Simulation summary

With HSE06, we obtain for a Si dangling bond (backed by three Si, a model of the Pb1 centre) with added Br near the interface of (001) silicon with a Si₄O₅N₂ overlayer (1.1 angstroms inside the silicon from interface 2) (remark: one site in one model; the site was built around H, so may be tight; a lower structure may be missing; not checked against measurements) a defect passivation energy with chemical potentials set by Br₂ molecules (Fermi energy at Si midgap, negative if exothermic) of -0.32 eV and a ΔE_pass (from HBr, 1/2 H₂ released, EF at Si midgap, negative if exothermic) of 0.22 eV.
With PBEsol on HSE06 geometries, we obtain for N_{O}–Fᵢ in monoclinic ZrO₂ [P2₁/c] (charge -1, spin 1/2, on the O site with 3 Zr at a mean 2.09 Å, about C1 symmetry, nucleus: O with 3 Zr at 2.05 to 2.11 Å, 2.45 Å from the atom with the most spin) (remark: this charge is never the stable one; the sign means little, as η is near 1) an electric quadrupole interaction constant eQV_zz/h of O-17 of 0.68 MHz.
Calculations on TiF adsorbed on Al-terminated Al3Ti(110) precovered with 10.7 C per nm² (1.4 nm² cell) with rev-vdW-DF2 (remark: this method missed its lab check on clean surfaces; the surface itself rearranges; the layer has a lower arrangement that the search missed; may include a further rebuilding of the surface) yield a ΔEf (vs. Ti(s), HF(g), H₂(g)) of -3.76 eV.
Calculations on a C atom (in C5H7O2; bonded to H and 2 C) of reacted acetylacetone (enol) (split into C5H7O2 (on Ga) and H (on O)) on (010) β-Ga₂O₃ hydroxylated to 5.8 bridging and 5.8 terminal OH/nm² (at a coverage of 0.73/nm²) with r2SCAN ΔSCF on r2SCAN+rVV10 geometries (remark: its lab check passed, but had no case like this; other products may be lower) yield a C 1s binding energy (referenced to the vacuum level of the adsorbate-free surface, calibrated to one measured line) of 289.44 eV.